DFT results

low-density non-crystalline InGaZnO₄ (mass density 5.53 g/cm³), Ga atom (neighbours O at 1.82, 1.86 and 1.86 Å; H at 1.58 Å; nearest metal Zn at 3.13 Å; 1.58 Å from the defect) at an O vacancy holding one H (charge 0; as H on metal; the missing O was bonded to 1 In and 2 Ga; nearest metals Ga at 1.7 Å, In at 2.3 Å, Ga at 2.5 Å, Ga at 3.5 Å and Zn at 3.6 Å) by HSE06 on r2SCAN geometries (remark: a learned potential made the glass; it may ionize in a larger cell; this form is never the stable one in HSE06) → local s spin magnetization inside the PAW sphere 0.006 electrons, l = 1 projected spin population in the atom's PAW augmentation sphere 0.009 electrons, on-site d spin population (PAW sphere) 0.003 electrons
quartz (SiO₂) (P3₂21, #154), complex of an Al-for-Si substitution and a H interstitial defect, charge -1, spin 1/2, about C1 symmetry, nucleus: O with 1 Si at 1.57 Å and 1 Al at 1.73 Å, 2.24 Å from the atom with the most spin by hybrid DFT (HSE06) (remark: this charge is never the stable one) → ¹⁷O A_iso -44.8 MHz, electron–nuclear dipolar coupling constant T for ¹⁷O (A∥ = A_iso + 2T) -5.68 MHz, oxygen-17 quadrupole coupling constant (QCC) -3.74 MHz, asymmetry parameter η 0.18, ∫(ρ↑ − ρ↓) dV over the atom's Voronoi cell 0.033 electrons, integrated s spin density inside the atomic PAW sphere 0.005 electrons